Calculated properties

hexagonal La2O3 (space group P-3m1, no. 164), +0.5% biaxial strain in the (0001) plane | GGA-PBE | E_strained − E_unstrained 0.501 meV per atom | average in-plane normal stress (+ tensile, − compressive) 1.087 GPa